Computed values

Ru3Ir in Pmm2, #25
functional: DFT (PBEsol)
average volume per atom: 13.5 Å3/atom

BaPt4Cd in F-43m, #216
functional: DFT (PBEsol)
average volume per atom: 19.0 Å3/atom